Calculated properties

ωB97M-V//r²SCAN+rVV10 gives the reaction CaI2* → Ca vacancy + CaI2(g) at a top Ca atom (originally bonded to 7 F) on CaF₂(111) (surface unit cell of 1.52 nm²) (remark: not checked against measurements; a state may be metastable) a desorption energy of the volatile etch product of 6.21 eV.
r²SCAN+rVV10 gives the band of the rock of CH3 bonded to N (the highest in wavenumber of 3 such; 3 modes per cell) at the reacting site after the step Zr-O-H* + Hf(NMe2)4 → Zr-O-Hf(NMe2)3* + HNMe2 (earlier: ZrCl4 binds at O-H and loses Cl as HCl, then H2O replaces the grafted group's Cl with OH, releasing HCl (three times)) on α-cristobalite SiO₂(101) with a single-silanol density of 4.9 nm⁻² (1.6 nm² supercell) (remark: not checked against measurements; the product may have lower forms) an infrared intensity I⊥ (per cell, field perpendicular to the surface plane) of 35 km/mol.
HSE06-D3(BJ)//r²SCAN+rVV10 predicts that the reaction Al* + F* + CH4(g) → Al(CH3)* + HF(g) at a top Al atom (originally bonded to 3 F and 3 O) on surface-fluorinated α-Al₂O₃(0001), 10.2 F nm⁻² (rebuilt surface, 1.37 nm² simulation cell) (remark: not checked against measurements; a state may be metastable; the surface has many rebuilt forms, and lower ones may exist) has a reaction energy ΔE for taking up the ligand of 1.77 eV.
DD-r²SCAN predicts that a vanadium-for-Al substitution in wurtzite aluminum nitride (minimum-energy configuration at every charge state) (remark: not checked against measurements) has a trace of the relaxation volume tensor for q = +2, EF at the VBM of 1.1 Å³, a ΔV_rel (q = +2, EF = EC) of 15.1 Å³, a sensitivity of the defect formation energy to biaxial tensile strain in the (001) plane, charge state +2, electron chemical potential at the VBM of 158 meV/% and a strain derivative of the defect formation energy under uniaxial tension along [100], charge state +2, Fermi level at the VBM of 56 meV/%.
r²SCAN+rVV10 predicts that the band of the bend of SiH bonded to three Ir (the higher in wavenumber of 2 such; one mode per cell) at the reacting site after the step SiH2Cl* → SiH2* + Cl* (earlier: SiH2Cl2 dissociates at its bond to Cl) on pristine Ir(111) (1.0 nm² supercell) (remark: not checked against measurements; one H had left the Si atom beforehand, which the equation doesn't show; the product may have lower forms) has an infrared intensity I⊥ (per cell, field perpendicular to the surface plane) of 2.2 km/mol.
r²SCAN+rVV10//rev-vdW-DF2 gives the reaction OH* → H* + O* on Ni-terminated δ-Ni2Si(100) (axes b < a < c) precovered with 13.4 Si per nm² (1.05 nm² surface supercell) (remark: the same calculation in rev-vdW-DF2 missed its lab check on clean surfaces' barriers; the surface itself rearranges; the barrier may be too high, as the path starts above the reactants' lowest state) a forward activation barrier from the adsorbed reactant of 1.21 eV and an activation barrier for the back reaction starting from separately adsorbed products of 2.05 eV.
DD-r²SCAN predicts that a W-for-Hf substitution in ferroelectric orthorhombic hafnium oxide (net magnetization 1 μB (q = +1), 2 μB (q = 0)) (remark: from an extrapolated curve; such barriers missed their lab check, and real ones can be far lower) has a classical hole capture barrier at charge 0 from the configuration coordinate diagram of 2.09 eV.
r²SCAN ΔSCF gives an In atom (neighbours O at 2.01, 2.10, 2.11 and 2.13 Å; nearest metal In at 3.19 Å; 2.47 Å from the defect) at an O vacancy (charge +2; the missing O was bonded to 4 In; nearest metals In at 2.3 Å, In at 2.4 Å, In at 2.5 Å, In at 2.8 Å and Zn at 3.4 Å) in amorphous In-Zn oxide (In:Zn = 2:1) (remark: not checked against measurements; a learned potential made the glass; without the cell's charged background, about 0.2 eV higher per unit of positive charge) an In 3d core-level shift (CLS) from the mean In binding energy in the pristine film of 0.68 eV.
HSE06 on r²SCAN geometries gives an O atom (bonded to 3 In and 1 Ga; 2.95 Å from the defect) at an O vacancy with one H 3.4 Å away (charge -1; as H on metal; the missing O was bonded to 2 Ga and 2 Zn; the metals nearest to the vacant site are Zn at 1.3 Å, Zn at 1.6 Å, Ga at 2.3 Å, In at 2.8 Å and Ga at 3.2 Å) in amorphous phase of InGaZnO₄ (3 K/ps quench) (remark: such values missed their lab check; a learned potential made the glass; it may ionize in a larger cell; metals trap two of the electrons, and in HSE06 such forms are almost never as stable as charge +1) a nuclear quadrupole coupling constant C_Q of ¹⁷O of -2.62 MHz.
HSE06 on r²SCAN geometries predicts that a Ga atom (bonded to 5 O; 2.29 Å from the defect) at interstitial H (charge -1; as a hydroxyl; nearest metals Ga at 2.3 Å, Ga at 2.4 Å, In at 2.8 Å, In at 3.0 Å and In at 3.1 Å) in indium gallium oxide (amorphous, 3 In per 1 Ga) (remark: such values missed their lab check; a learned potential made the glass; it may ionize in a larger cell; metals trap two of the electrons, and in HSE06 such forms are almost never as stable as charge +1) has a ⁷¹Ga NMR quadrupolar coupling parameter C_Q of -15.7 MHz.
r2SCAN gives a Ga atom (bonded to 5 O at 1.88 to 2.01 Å) in amorphous In-Ga-Zn-O (In:Ga:Zn = 1:3:2) (non-defective cell, melt-quench realization 8) (remark: such values missed their lab check; a learned potential made the glass) a ⁷¹Ga NMR quadrupolar coupling parameter C_Q of 24.1 MHz and a quadrupolar asymmetry of 0.68.
RPBE-D3//r²SCAN+rVV10 predicts that CH4 adsorbed on GaN(0001), with H on three in four of the top Ga atoms (coverage 0.95 per nm², intact) (remark: not checked against measurements; the slab has an unscreened polarization field) has an adsorption energy (negative if bound) of -0.26 eV.